Relaxed structures from a DFT study of these cases, among others:
- the reaction 1/2 O2(g) → O(surface) on initially bare Cu(100), after adsorbing 1.0 O per nm²
- the reaction O(g) → O(surface) on initially bare Cu(100), after adsorbing 1.0 O per nm²
- the reaction H2O(g) → O(surface) + H2(g) on initially bare Cu(100), after adsorbing 1.0 O per nm²
- the removal of one surface atom as Cu(g) on initially bare Cu(100), after adsorbing 1.0 O per nm²
- the removal of one surface atom as CuO(g) on initially bare Cu(100), after adsorbing 1.0 O per nm²
- the removal of one surface atom as Cu(g) on bare Cu(100)
- the reaction 1/2 O2(g) → O(surface) on initially bare Cu(100), after adsorbing 3.9 O per nm²
- the reaction O(g) → O(surface) on initially bare Cu(100), after adsorbing 3.9 O per nm²

They can include metastable forms and reference structures, such as a clean host or a free molecule. Learned potentials proposed many of the starting structures, and made any amorphous part.

The surface at one coverage (Cu80O), relaxed in r2SCAN+rVV10 with the first 32 atoms held:
81
Lattice="10.07 0 0 0 10.07 0 0 0 27" pbc="T T F"
Cu 1.259 1.259 2
Cu 3.776 1.259 2
Cu 6.294 1.259 2
Cu 8.811 1.259 2
Cu 1.259 3.776 2
Cu 3.776 3.776 2
Cu 6.294 3.776 2
Cu 8.811 3.776 2
Cu 1.259 6.294 2
Cu 3.776 6.294 2
Cu 6.294 6.294 2
Cu 8.811 6.294 2
Cu 1.259 8.811 2
Cu 3.776 8.811 2
Cu 6.294 8.811 2
Cu 8.811 8.811 2
Cu 0 0 3.78
Cu 2.518 0 3.78
Cu 5.035 0 3.78
Cu 7.552 0 3.78
Cu 0 2.518 3.78
Cu 2.518 2.518 3.78
Cu 5.035 2.518 3.78
Cu 7.552 2.518 3.78
Cu 0 5.035 3.78
Cu 2.518 5.035 3.78
Cu 5.035 5.035 3.78
Cu 7.552 5.035 3.78
Cu 0 7.552 3.78
Cu 2.518 7.552 3.78
Cu 5.035 7.552 3.78
Cu 7.552 7.552 3.78
Cu 1.259 1.257 5.566
Cu 3.773 1.255 5.569
Cu 6.297 1.256 5.569
Cu 8.811 1.258 5.566
Cu 1.259 3.777 5.566
Cu 3.773 3.779 5.569
Cu 6.297 3.779 5.569
Cu 8.811 3.777 5.566
Cu 1.264 6.288 5.558
Cu 3.775 6.293 5.566
Cu 6.295 6.293 5.566
Cu 8.806 6.288 5.558
Cu 1.264 8.817 5.558
Cu 3.775 8.812 5.566
Cu 6.295 8.812 5.566
Cu 8.806 8.817 5.558
Cu 5.035 0.007 7.344
Cu 0 2.517 7.342
Cu 2.525 2.517 7.344
Cu 7.545 2.518 7.344
Cu 5.035 5.028 7.344
Cu 0 7.552 7.279
Cu 5.035 7.552 7.342
Cu 5.035 2.518 7.358
Cu 0 5.049 7.359
Cu 2.501 5.051 7.374
Cu 7.569 5.052 7.374
Cu 2.504 7.552 7.359
Cu 7.566 7.553 7.359
Cu 0 10.056 7.358
Cu 2.501 10.053 7.374
Cu 7.569 10.053 7.374
Cu 1.261 1.269 9.069
Cu 3.774 1.257 9.081
Cu 6.296 1.256 9.081
Cu 8.809 1.27 9.07
Cu 1.261 3.764 9.07
Cu 3.774 3.779 9.081
Cu 6.296 3.779 9.081
Cu 8.809 3.765 9.07
Cu 3.788 6.291 9.07
Cu 6.282 6.291 9.069
Cu 3.788 8.814 9.07
Cu 6.283 8.813 9.07
Cu 1.28 6.271 9.155
Cu 8.789 6.272 9.155
Cu 1.28 8.832 9.155
Cu 8.79 8.833 9.155
O 0 7.553 9.917

A gas (CuO, net moment 1 μB), relaxed in r2SCAN+rVV10:
2
CuO
Cu 0 0.008 -0.843
O 0 -0.008 0.843

The surface at one coverage (Cu80O4), relaxed in r2SCAN+rVV10 with the first 32 atoms held:
84
Lattice="10.07 0 0 0 10.07 0 0 0 27" pbc="T T F"
Cu 1.259 1.259 2
Cu 3.776 1.259 2
Cu 6.294 1.259 2
Cu 8.811 1.259 2
Cu 1.259 3.776 2
Cu 3.776 3.776 2
Cu 6.294 3.776 2
Cu 8.811 3.776 2
Cu 1.259 6.294 2
Cu 3.776 6.294 2
Cu 6.294 6.294 2
Cu 8.811 6.294 2
Cu 1.259 8.811 2
Cu 3.776 8.811 2
Cu 6.294 8.811 2
Cu 8.811 8.811 2
Cu 0 0 3.78
Cu 2.518 0 3.78
Cu 5.035 0 3.78
Cu 7.552 0 3.78
Cu 0 2.518 3.78
Cu 2.518 2.518 3.78
Cu 5.035 2.518 3.78
Cu 7.552 2.518 3.78
Cu 0 5.035 3.78
Cu 2.518 5.035 3.78
Cu 5.035 5.035 3.78
Cu 7.552 5.035 3.78
Cu 0 7.552 3.78
Cu 2.518 7.552 3.78
Cu 5.035 7.552 3.78
Cu 7.552 7.552 3.78
Cu 1.27 1.248 5.566
Cu 3.766 1.248 5.566
Cu 6.305 1.248 5.566
Cu 8.801 1.248 5.566
Cu 1.27 3.787 5.566
Cu 3.766 3.787 5.566
Cu 6.304 3.787 5.566
Cu 8.801 3.787 5.566
Cu 1.27 6.283 5.566
Cu 3.766 6.283 5.566
Cu 6.304 6.283 5.566
Cu 8.801 6.283 5.566
Cu 1.27 8.822 5.566
Cu 3.766 8.822 5.566
Cu 6.304 8.822 5.566
Cu 8.801 8.822 5.566
Cu 0 0 7.349
Cu 5.035 0 7.349
Cu 0 2.517 7.266
Cu 2.518 2.517 7.349
Cu 5.035 2.517 7.266
Cu 7.553 2.517 7.349
Cu 0 5.035 7.349
Cu 5.035 5.035 7.349
Cu 0 7.552 7.266
Cu 2.518 7.552 7.349
Cu 5.035 7.552 7.266
Cu 7.553 7.552 7.349
Cu 2.518 0 7.436
Cu 7.553 0 7.436
Cu 2.518 5.035 7.436
Cu 7.553 5.035 7.436
Cu 1.271 1.246 9.139
Cu 3.764 1.246 9.139
Cu 6.306 1.246 9.139
Cu 8.799 1.246 9.139
Cu 1.271 3.789 9.139
Cu 3.764 3.789 9.139
Cu 6.306 3.788 9.139
Cu 8.799 3.789 9.139
Cu 1.271 6.281 9.139
Cu 3.764 6.281 9.139
Cu 6.306 6.281 9.139
Cu 8.799 6.281 9.139
Cu 1.271 8.824 9.139
Cu 3.764 8.824 9.139
Cu 6.306 8.823 9.139
Cu 8.799 8.824 9.139
O 0 2.518 9.919
O 5.035 2.517 9.919
O 0 7.552 9.919
O 5.035 7.552 9.919

The surface at one coverage (Cu80O8), relaxed in r2SCAN+rVV10 with the first 32 atoms held:
88
Lattice="10.07 0 0 0 10.07 0 0 0 27" pbc="T T F"
Cu 1.259 1.259 2
Cu 3.776 1.259 2
Cu 6.294 1.259 2
Cu 8.811 1.259 2
Cu 1.259 3.776 2
Cu 3.776 3.776 2
Cu 6.294 3.776 2
Cu 8.811 3.776 2
Cu 1.259 6.294 2
Cu 3.776 6.294 2
Cu 6.294 6.294 2
Cu 8.811 6.294 2
Cu 1.259 8.811 2
Cu 3.776 8.811 2
Cu 6.294 8.811 2
Cu 8.811 8.811 2
Cu 0 0 3.78
Cu 2.518 0 3.78
Cu 5.035 0 3.78
Cu 7.552 0 3.78
Cu 0 2.518 3.78
Cu 2.518 2.518 3.78
Cu 5.035 2.518 3.78
Cu 7.552 2.518 3.78
Cu 0 5.035 3.78
Cu 2.518 5.035 3.78
Cu 5.035 5.035 3.78
Cu 7.552 5.035 3.78
Cu 0 7.552 3.78
Cu 2.518 7.552 3.78
Cu 5.035 7.552 3.78
Cu 7.552 7.552 3.78
Cu 1.258 1.259 5.568
Cu 3.777 1.259 5.568
Cu 6.295 1.258 5.568
Cu 8.811 1.258 5.568
Cu 1.259 3.776 5.568
Cu 3.776 3.777 5.568
Cu 6.294 3.776 5.567
Cu 8.812 3.776 5.568
Cu 1.259 6.293 5.568
Cu 3.776 6.293 5.568
Cu 6.293 6.294 5.568
Cu 8.811 6.294 5.568
Cu 1.259 8.811 5.567
Cu 3.777 8.811 5.568
Cu 6.294 8.811 5.568
Cu 8.811 8.812 5.568
Cu -0.001 0 7.318
Cu 5.037 -0.001 7.318
Cu 2.517 2.518 7.318
Cu 7.553 2.516 7.318
Cu 0.001 5.034 7.318
Cu 5.034 5.035 7.318
Cu 2.518 7.551 7.318
Cu 7.552 7.554 7.318
Cu 0.001 2.519 7.366
Cu 5.036 2.519 7.363
Cu 2.517 5.033 7.368
Cu 7.552 5.033 7.362
Cu 0 7.554 7.363
Cu 5.035 7.554 7.366
Cu 2.518 10.068 7.362
Cu 7.553 10.069 7.368
Cu 1.26 1.257 9.209
Cu 3.777 1.258 9.207
Cu 6.293 1.259 9.216
Cu 8.812 1.259 9.231
Cu 1.259 3.775 9.246
Cu 3.777 3.775 9.225
Cu 6.294 3.776 9.222
Cu 8.81 3.777 9.218
Cu 1.258 6.294 9.217
Cu 3.776 6.293 9.225
Cu 6.294 6.293 9.213
Cu 8.811 6.293 9.206
Cu 1.26 8.811 9.218
Cu 3.776 8.812 9.222
Cu 6.294 8.811 9.238
Cu 8.812 8.81 9.228
O 0.002 0 9.929
O 5.034 0.001 9.929
O 2.519 2.515 9.929
O 7.552 2.518 9.929
O 5.036 5.035 9.929
O 10.069 5.036 9.929
O 2.517 7.552 9.929
O 7.553 7.55 9.929

The surface at one coverage (Cu80O12), relaxed in r2SCAN+rVV10 with the first 32 atoms held:
92
Lattice="10.07 0 0 0 10.07 0 0 0 27" pbc="T T F"
Cu 1.259 1.259 2
Cu 3.776 1.259 2
Cu 6.294 1.259 2
Cu 8.811 1.259 2
Cu 1.259 3.776 2
Cu 3.776 3.776 2
Cu 6.294 3.776 2
Cu 8.811 3.776 2
Cu 1.259 6.294 2
Cu 3.776 6.294 2
Cu 6.294 6.294 2
Cu 8.811 6.294 2
Cu 1.259 8.811 2
Cu 3.776 8.811 2
Cu 6.294 8.811 2
Cu 8.811 8.811 2
Cu 0 0 3.78
Cu 2.518 0 3.78
Cu 5.035 0 3.78
Cu 7.552 0 3.78
Cu 0 2.518 3.78
Cu 2.518 2.518 3.78
Cu 5.035 2.518 3.78
Cu 7.552 2.518 3.78
Cu 0 5.035 3.78
Cu 2.518 5.035 3.78
Cu 5.035 5.035 3.78
Cu 7.552 5.035 3.78
Cu 0 7.552 3.78
Cu 2.518 7.552 3.78
Cu 5.035 7.552 3.78
Cu 7.552 7.552 3.78
Cu 6.294 1.259 5.516
Cu 8.811 3.776 5.516
Cu 1.259 6.294 5.516
Cu 3.776 8.811 5.516
Cu 1.258 1.258 5.61
Cu 3.772 1.262 5.56
Cu 8.815 1.255 5.561
Cu 1.262 3.773 5.56
Cu 3.777 3.777 5.61
Cu 6.29 3.78 5.561
Cu 3.78 6.29 5.561
Cu 6.293 6.293 5.61
Cu 8.807 6.298 5.56
Cu 1.255 8.815 5.561
Cu 6.297 8.808 5.56
Cu 8.812 8.812 5.61
Cu 0 0 7.438
Cu 2.473 0.044 7.35
Cu 5.035 0 7.359
Cu 0.044 2.473 7.35
Cu 2.517 2.517 7.433
Cu 7.552 2.518 7.358
Cu 4.991 2.562 7.35
Cu 0 5.035 7.359
Cu 2.562 4.991 7.35
Cu 5.035 5.035 7.438
Cu 7.508 5.079 7.35
Cu 5.079 7.508 7.35
Cu 2.517 7.552 7.359
Cu 7.552 7.553 7.433
Cu 10.026 7.597 7.35
Cu 7.597 10.026 7.35
O 6.294 1.259 8.133
O 8.811 3.776 8.134
O 1.259 6.294 8.134
O 3.776 8.811 8.133
Cu 1.261 1.261 9.114
Cu 3.774 3.774 9.114
Cu 6.296 6.296 9.114
Cu 8.809 8.809 9.114
Cu 8.954 1.116 9.987
Cu 3.636 1.399 9.994
Cu 1.399 3.636 9.995
Cu 6.151 3.919 9.987
Cu 3.919 6.151 9.987
Cu 8.671 6.434 9.995
Cu 6.434 8.671 9.994
Cu 1.116 8.954 9.987
Cu 6.295 1.26 10.216
Cu 8.81 3.776 10.216
Cu 1.259 6.295 10.216
Cu 3.776 8.81 10.216
O 2.45 0.066 10.345
O 0.066 2.45 10.345
O 4.969 2.585 10.345
O 2.585 4.969 10.345
O 7.485 5.101 10.345
O 5.101 7.486 10.345
O 10.004 7.62 10.345
O 7.62 10.004 10.345

The surface at one coverage (Cu80O16), relaxed in r2SCAN+rVV10 with the first 32 atoms held:
96
Lattice="10.07 0 0 0 10.07 0 0 0 27" pbc="T T F"
Cu 1.259 1.259 2
Cu 3.776 1.259 2
Cu 6.294 1.259 2
Cu 8.811 1.259 2
Cu 1.259 3.776 2
Cu 3.776 3.776 2
Cu 6.294 3.776 2
Cu 8.811 3.776 2
Cu 1.259 6.294 2
Cu 3.776 6.294 2
Cu 6.294 6.294 2
Cu 8.811 6.294 2
Cu 1.259 8.811 2
Cu 3.776 8.811 2
Cu 6.294 8.811 2
Cu 8.811 8.811 2
Cu 0 0 3.78
Cu 2.518 0 3.78
Cu 5.035 0 3.78
Cu 7.552 0 3.78
Cu 0 2.518 3.78
Cu 2.518 2.518 3.78
Cu 5.035 2.518 3.78
Cu 7.552 2.518 3.78
Cu 0 5.035 3.78
Cu 2.518 5.035 3.78
Cu 5.035 5.035 3.78
Cu 7.552 5.035 3.78
Cu 0 7.552 3.78
Cu 2.518 7.552 3.78
Cu 5.035 7.552 3.78
Cu 7.552 7.552 3.78
Cu 3.777 1.258 5.548
Cu 8.814 1.262 5.548
Cu 1.256 3.773 5.548
Cu 6.293 3.776 5.548
Cu 3.776 6.294 5.548
Cu 8.811 6.295 5.548
Cu 1.259 8.81 5.548
Cu 6.294 8.811 5.548
Cu 1.256 1.262 5.573
Cu 6.29 1.264 5.571
Cu 3.779 3.771 5.571
Cu 8.815 3.773 5.572
Cu 1.253 6.297 5.571
Cu 6.288 6.299 5.572
Cu 3.781 8.806 5.573
Cu 8.817 8.808 5.571
Cu 0.002 0.002 7.376
Cu 5.037 0 7.374
Cu 7.56 0.008 7.354
Cu 0 2.517 7.404
Cu 2.515 2.515 7.376
Cu 5.035 2.518 7.402
Cu 7.555 2.52 7.376
Cu 2.509 5.027 7.355
Cu 5.033 5.035 7.374
Cu 7.551 5.038 7.359
Cu 10.067 5.033 7.376
Cu 2.517 7.55 7.374
Cu -0.001 7.552 7.402
Cu 5.035 7.553 7.409
Cu 7.553 7.555 7.374
Cu 2.519 10.067 7.361
O 3.755 1.236 8.312
O 8.793 1.241 8.323
O 1.275 3.794 8.323
O 6.316 3.8 8.312
O 3.739 6.256 8.3
O 8.789 6.273 8.315
O 1.279 8.831 8.314
O 6.332 8.85 8.3
Cu 3.724 1.203 10.299
Cu 8.762 1.21 10.309
Cu 1.309 3.827 10.309
Cu 6.343 3.829 10.301
Cu 3.708 6.224 10.296
Cu 8.76 6.246 10.302
Cu 1.312 8.861 10.3
Cu 6.362 8.879 10.297
O 5.034 7.553 10.446
O 5.034 2.516 10.609
O 0.001 7.553 10.627
O 0.001 2.518 10.661
Cu 1.255 1.262 10.938
Cu 6.284 1.273 10.94
Cu 3.784 3.76 10.941
Cu 8.815 3.773 10.935
Cu 1.246 6.302 10.948
Cu 6.272 6.315 10.855
Cu 3.797 8.79 10.858
Cu 8.826 8.804 10.947
O 7.555 0.005 11.136
O 2.515 5.03 11.138
O 7.541 5.047 11.107
O 2.529 10.058 11.114

The surface at one coverage (Cu80O16, net moment 4.9 μB), relaxed in r2SCAN+rVV10 with the first 32 atoms held:
96
Lattice="10.07 0 0 0 10.07 0 0 0 27" pbc="T T F"
Cu 1.259 1.259 2
Cu 3.776 1.259 2
Cu 6.294 1.259 2
Cu 8.811 1.259 2
Cu 1.259 3.776 2
Cu 3.776 3.776 2
Cu 6.294 3.776 2
Cu 8.811 3.776 2
Cu 1.259 6.294 2
Cu 3.776 6.294 2
Cu 6.294 6.294 2
Cu 8.811 6.294 2
Cu 1.259 8.811 2
Cu 3.776 8.811 2
Cu 6.294 8.811 2
Cu 8.811 8.811 2
Cu 0 0 3.78
Cu 2.518 0 3.78
Cu 5.035 0 3.78
Cu 7.552 0 3.78
Cu 0 2.518 3.78
Cu 2.518 2.518 3.78
Cu 5.035 2.518 3.78
Cu 7.552 2.518 3.78
Cu 0 5.035 3.78
Cu 2.518 5.035 3.78
Cu 5.035 5.035 3.78
Cu 7.552 5.035 3.78
Cu 0 7.552 3.78
Cu 2.518 7.552 3.78
Cu 5.035 7.552 3.78
Cu 7.552 7.552 3.78
Cu 3.792 1.256 5.535
Cu 8.827 1.255 5.535
Cu 3.792 6.291 5.535
Cu 8.827 6.29 5.535
Cu 1.245 1.253 5.57
Cu 6.28 1.253 5.57
Cu 1.252 3.781 5.605
Cu 3.781 3.781 5.569
Cu 6.287 3.781 5.605
Cu 8.816 3.781 5.569
Cu 1.245 6.288 5.57
Cu 6.28 6.288 5.57
Cu 1.252 8.816 5.605
Cu 3.781 8.816 5.569
Cu 6.287 8.816 5.605
Cu 8.816 8.816 5.569
Cu 2.493 2.566 7.327
Cu 7.529 2.566 7.327
Cu 2.494 5.031 7.339
Cu 7.529 5.031 7.339
Cu 2.494 7.601 7.327
Cu 7.529 7.601 7.327
Cu 2.494 10.066 7.339
Cu 7.529 10.066 7.339
Cu 0.012 2.463 7.369
Cu 5.047 2.463 7.369
Cu 0.012 5.032 7.428
Cu 5.047 5.033 7.428
Cu 0.012 7.498 7.369
Cu 5.047 7.498 7.369
Cu 0.012 10.068 7.428
Cu 5.047 10.068 7.428
O 3.587 1.281 8.36
O 8.621 1.281 8.361
O 3.586 6.316 8.361
O 8.621 6.316 8.361
O 0.255 3.701 8.841
O 5.29 3.702 8.841
O 0.255 8.737 8.841
O 5.29 8.736 8.841
Cu 1.895 3.91 9.614
Cu 6.93 3.91 9.615
Cu 1.895 8.945 9.615
Cu 6.93 8.945 9.615
Cu 2.23 1.38 9.657
Cu 7.263 1.38 9.656
Cu 2.228 6.415 9.656
Cu 7.264 6.415 9.656
Cu 4.557 2.83 10.523
Cu 9.594 2.83 10.523
Cu 4.558 7.865 10.523
Cu 9.592 7.865 10.522
Cu 4.509 0.335 10.753
Cu 9.546 0.335 10.753
O 0.805 1.552 10.783
O 5.839 1.553 10.782
O 3.242 4.077 10.799
O 8.278 4.075 10.8
Cu 4.511 5.37 10.752
Cu 9.545 5.37 10.753
O 0.804 6.587 10.782
O 5.84 6.588 10.783
O 3.242 9.111 10.8
O 8.278 9.112 10.799

The surface at one coverage (Cu80O16), relaxed in r2SCAN+rVV10 with the first 32 atoms held:
96
Lattice="10.07 0 0 0 10.07 0 0 0 27" pbc="T T F"
Cu 1.259 1.259 2
Cu 3.776 1.259 2
Cu 6.294 1.259 2
Cu 8.811 1.259 2
Cu 1.259 3.776 2
Cu 3.776 3.776 2
Cu 6.294 3.776 2
Cu 8.811 3.776 2
Cu 1.259 6.294 2
Cu 3.776 6.294 2
Cu 6.294 6.294 2
Cu 8.811 6.294 2
Cu 1.259 8.811 2
Cu 3.776 8.811 2
Cu 6.294 8.811 2
Cu 8.811 8.811 2
Cu 0 0 3.78
Cu 2.518 0 3.78
Cu 5.035 0 3.78
Cu 7.552 0 3.78
Cu 0 2.518 3.78
Cu 2.518 2.518 3.78
Cu 5.035 2.518 3.78
Cu 7.552 2.518 3.78
Cu 0 5.035 3.78
Cu 2.518 5.035 3.78
Cu 5.035 5.035 3.78
Cu 7.552 5.035 3.78
Cu 0 7.552 3.78
Cu 2.518 7.552 3.78
Cu 5.035 7.552 3.78
Cu 7.552 7.552 3.78
Cu 3.775 1.258 5.548
Cu 8.811 1.26 5.548
Cu 1.259 3.775 5.548
Cu 6.295 3.777 5.548
Cu 3.777 6.293 5.548
Cu 8.816 6.298 5.548
Cu 1.254 8.807 5.548
Cu 6.293 8.812 5.548
Cu 1.253 1.26 5.572
Cu 6.288 1.265 5.573
Cu 3.782 3.77 5.573
Cu 8.818 3.774 5.571
Cu 1.256 6.296 5.572
Cu 6.292 6.3 5.571
Cu 3.778 8.805 5.572
Cu 8.814 8.809 5.573
Cu 5.031 -0.001 7.374
Cu 7.549 0.006 7.362
Cu 0 2.518 7.401
Cu 2.516 2.513 7.374
Cu 5.035 2.518 7.413
Cu 7.554 2.522 7.373
Cu 0.003 5.038 7.376
Cu 2.521 5.029 7.362
Cu 5.039 5.036 7.373
Cu 7.567 5.05 7.354
Cu 2.513 7.548 7.376
Cu -0.001 7.552 7.403
Cu 5.035 7.552 7.401
Cu 7.556 7.557 7.376
Cu 2.503 10.054 7.357
Cu 10.066 10.066 7.377
O 3.73 1.212 8.29
O 8.793 1.242 8.314
O 1.278 3.794 8.315
O 6.341 3.824 8.292
O 3.755 6.271 8.31
O 8.8 6.282 8.334
O 1.268 8.821 8.332
O 6.315 8.833 8.31
Cu 3.704 1.185 10.292
Cu 8.762 1.214 10.299
Cu 1.308 3.821 10.3
Cu 6.366 3.848 10.294
Cu 3.729 6.24 10.297
Cu 8.773 6.255 10.318
Cu 1.301 8.851 10.315
Cu 6.345 8.865 10.296
O 5.036 2.516 10.369
O 5.036 7.553 10.611
O 0.001 2.517 10.651
O 0.002 7.553 10.743
Cu 6.268 1.286 10.821
Cu 3.804 3.747 10.82
Cu 6.288 6.311 10.938
Cu 3.785 8.794 10.939
Cu 1.246 1.262 10.954
Cu 8.826 3.772 10.952
Cu 1.263 6.291 10.96
Cu 8.811 8.815 10.961
O 7.535 0.021 11.104
O 2.538 5.013 11.1
O 7.557 5.043 11.132
O 2.515 10.062 11.136

The surface at one coverage (Cu80O24, net moment 2.5 μB), relaxed in r2SCAN+rVV10 with the first 32 atoms held:
104
Lattice="10.07 0 0 0 10.07 0 0 0 27" pbc="T T F"
Cu 1.259 1.259 2
Cu 3.776 1.259 2
Cu 6.294 1.259 2
Cu 8.811 1.259 2
Cu 1.259 3.776 2
Cu 3.776 3.776 2
Cu 6.294 3.776 2
Cu 8.811 3.776 2
Cu 1.259 6.294 2
Cu 3.776 6.294 2
Cu 6.294 6.294 2
Cu 8.811 6.294 2
Cu 1.259 8.811 2
Cu 3.776 8.811 2
Cu 6.294 8.811 2
Cu 8.811 8.811 2
Cu 0 0 3.78
Cu 2.518 0 3.78
Cu 5.035 0 3.78
Cu 7.552 0 3.78
Cu 0 2.518 3.78
Cu 2.518 2.518 3.78
Cu 5.035 2.518 3.78
Cu 7.552 2.518 3.78
Cu 0 5.035 3.78
Cu 2.518 5.035 3.78
Cu 5.035 5.035 3.78
Cu 7.552 5.035 3.78
Cu 0 7.552 3.78
Cu 2.518 7.552 3.78
Cu 5.035 7.552 3.78
Cu 7.552 7.552 3.78
Cu 1.237 1.315 5.539
Cu 6.272 1.315 5.539
Cu 1.216 3.764 5.543
Cu 6.251 3.764 5.543
Cu 1.237 6.35 5.539
Cu 6.272 6.35 5.539
Cu 1.216 8.799 5.543
Cu 6.251 8.8 5.543
Cu 3.809 1.204 5.61
Cu 8.844 1.205 5.611
Cu 3.786 3.77 5.64
Cu 8.821 3.769 5.64
Cu 3.808 6.239 5.61
Cu 8.844 6.24 5.611
Cu 3.786 8.805 5.64
Cu 8.821 8.804 5.64
O 2.312 0.003 6.589
O 7.348 0.003 6.587
O 2.312 5.038 6.589
O 7.348 5.039 6.587
O 3.81 2.458 7.09
O 8.845 2.459 7.092
O 3.81 7.493 7.09
O 8.845 7.494 7.092
Cu 0.46 2.638 7.738
Cu 5.494 2.639 7.737
Cu 0.46 7.673 7.738
Cu 5.494 7.674 7.737
Cu 0.909 0.118 7.791
Cu 5.947 0.118 7.791
Cu 0.908 5.153 7.791
Cu 5.947 5.154 7.791
Cu 3.175 1.52 8.9
Cu 8.206 1.52 8.9
Cu 3.175 6.556 8.9
Cu 8.206 6.555 8.9
O 4.549 0.23 9.023
O 9.58 0.229 9.021
O 1.779 2.772 9.041
O 6.81 2.771 9.044
O 4.549 5.265 9.023
O 9.58 5.264 9.021
O 1.779 7.807 9.042
O 6.81 7.807 9.043
Cu 3.136 4.055 9.071
Cu 8.166 4.055 9.073
Cu 3.136 9.09 9.072
Cu 8.167 9.09 9.072
Cu 0.623 0.225 10.516
Cu 5.67 0.226 10.512
Cu 0.607 2.75 10.493
Cu 5.631 2.75 10.489
Cu 0.624 5.261 10.515
Cu 5.669 5.261 10.512
Cu 0.607 7.785 10.493
Cu 5.631 7.785 10.489
Cu 3.106 1.476 11.688
Cu 8.154 1.476 11.689
Cu 3.111 3.997 11.727
Cu 8.158 3.997 11.728
Cu 3.107 6.511 11.688
Cu 8.153 6.511 11.689
Cu 3.111 9.032 11.728
Cu 8.158 9.032 11.727
O 4.395 2.732 11.806
O 9.442 2.732 11.811
O 4.395 7.767 11.806
O 9.441 7.767 11.811
O 1.823 0.22 11.866
O 6.871 0.22 11.861
O 1.824 5.255 11.865
O 6.87 5.255 11.862

The surface at one coverage (Cu80O24, net moment 2.5 μB), relaxed in r2SCAN+rVV10 with the first 32 atoms held:
104
Lattice="10.07 0 0 0 10.07 0 0 0 27" pbc="T T F"
Cu 1.259 1.259 2
Cu 3.776 1.259 2
Cu 6.294 1.259 2
Cu 8.811 1.259 2
Cu 1.259 3.776 2
Cu 3.776 3.776 2
Cu 6.294 3.776 2
Cu 8.811 3.776 2
Cu 1.259 6.294 2
Cu 3.776 6.294 2
Cu 6.294 6.294 2
Cu 8.811 6.294 2
Cu 1.259 8.811 2
Cu 3.776 8.811 2
Cu 6.294 8.811 2
Cu 8.811 8.811 2
Cu 0 0 3.78
Cu 2.518 0 3.78
Cu 5.035 0 3.78
Cu 7.552 0 3.78
Cu 0 2.518 3.78
Cu 2.518 2.518 3.78
Cu 5.035 2.518 3.78
Cu 7.552 2.518 3.78
Cu 0 5.035 3.78
Cu 2.518 5.035 3.78
Cu 5.035 5.035 3.78
Cu 7.552 5.035 3.78
Cu 0 7.552 3.78
Cu 2.518 7.552 3.78
Cu 5.035 7.552 3.78
Cu 7.552 7.552 3.78
Cu 1.282 1.204 5.539
Cu 6.317 1.204 5.539
Cu 1.299 3.789 5.543
Cu 6.334 3.789 5.542
Cu 1.282 6.239 5.539
Cu 6.317 6.239 5.539
Cu 1.299 8.824 5.543
Cu 6.334 8.824 5.542
Cu 3.746 1.31 5.609
Cu 8.781 1.311 5.609
Cu 3.764 3.782 5.641
Cu 8.8 3.782 5.64
Cu 3.746 6.345 5.609
Cu 8.781 6.346 5.609
Cu 3.764 8.817 5.641
Cu 8.8 8.817 5.64
O 0.2 2.515 6.587
O 5.234 2.514 6.586
O 0.2 7.55 6.587
O 5.234 7.549 6.586
O 3.737 0.058 7.093
O 8.771 0.059 7.091
O 3.737 5.093 7.093
O 8.771 5.094 7.091
Cu 2.051 4.916 7.738
Cu 7.087 4.916 7.737
Cu 2.051 9.951 7.738
Cu 7.087 9.951 7.737
Cu 1.601 2.402 7.792
Cu 6.635 2.401 7.792
Cu 1.601 7.437 7.793
Cu 6.634 7.436 7.792
Cu 4.371 0.997 8.902
Cu 9.403 0.996 8.902
Cu 4.371 6.032 8.902
Cu 9.403 6.032 8.902
O 3 2.291 9.022
O 8.033 2.29 9.023
O 0.732 4.783 9.041
O 5.77 4.784 9.043
O 3 7.326 9.022
O 8.032 7.325 9.024
O 0.732 9.818 9.041
O 5.77 9.818 9.044
Cu 4.416 3.497 9.069
Cu 9.449 3.497 9.07
Cu 4.416 8.532 9.07
Cu 9.448 8.531 9.07
Cu 1.887 2.293 10.517
Cu 6.912 2.293 10.513
Cu 1.903 4.805 10.494
Cu 6.948 4.804 10.49
Cu 1.887 7.328 10.518
Cu 6.912 7.328 10.514
Cu 1.903 9.84 10.494
Cu 6.948 9.839 10.49
Cu 4.427 1.04 11.688
Cu 9.473 1.04 11.687
Cu 4.424 3.554 11.727
Cu 9.47 3.554 11.727
Cu 4.427 6.075 11.688
Cu 9.473 6.075 11.688
Cu 4.424 8.589 11.728
Cu 9.471 8.589 11.727
O 3.14 4.818 11.811
O 8.186 4.819 11.805
O 3.14 9.854 11.811
O 8.186 9.853 11.805
O 0.687 2.295 11.867
O 5.711 2.295 11.862
O 0.687 7.33 11.868
O 5.711 7.33 11.863
